First-principles data

Within r²SCAN+rVV10 shifted to the HSE06 gap, monoclinic C5H5N3O4 in P21/c is found to have a n (E ∥ b, λ = 589 nm) of 1.76, a RI at 589 nm (vibration direction 21° from a) of 1.80 and a n at 589 nm along the indicatrix axis 13° from the crystallographic c axis of 2.06.